- Y2AuAlO5 (P31m): DFT (r2SCAN) shear modulus 40 GPa, Young's modulus 110 GPa
- BaMgPF (P4/nmm): DFT (r2SCAN) magnetization M 0.00 μB/atom
- SrLaAlGeO6 (P4mm), (101) surface: DFT (PBEsol) E_surf 1.40 J/m^2
- Li2Mo3S4 (P1): r2SCANh ΔHf -1.11 eV per atom
- Mn4PbGe (P4/nmm): DFT (r2SCAN) maximum on-site magnetic moment 3.84 μB, magnetic polarization J 0.08 T, spin polarization ratio at the Fermi energy (absolute value) 15 %, energy of the lowest non-ferromagnetic order relative to the ferromagnetic state -123.5 meV per magnetic atom
- Ta3SnC2(0001) surface (P63/mmc): DFT (r2SCAN) (remark: on the Ta side of (0001), next to Ta) r2SCAN H2O* dissociation barrier 0.43 eV, r2SCAN transition-state energy for H2O dissociation -0.36 eV, r2SCAN final-state (FS) energy of H2O split into neighbouring adsorbates -2.68 eV
- LiZnBeAlS4(100) surface (I-4): DFT (r2SCAN) E_surf 0.83 J/m^2
- ordered AgInTe0.5Se1.5 (C2): the study of doping limits (r2SCAN+rVV10, against HSE06's band edges) depth of the n-type pinning level below the bottom of the conduction band -0.07 eV, VBM-referenced Fermi energy at the hole-doping limit 0.14 eV
- Rb7Ti8O20 (P21/m): DFT (r2SCAN) computed electronic band gap 0.09 eV
- ordered V2W0.5Mo1.5O11 (Cc): hybrid DFT (HSE06) computed minimum direct band gap 2.45 eV
- Ag2PbMgS4(100) surface (I-4): r2SCAN+rVV10 E_surf 0.44 J/m^2
- ZrNb7In20 (Amm2): DFT (r2SCAN) volume 21.9 Å³ per atom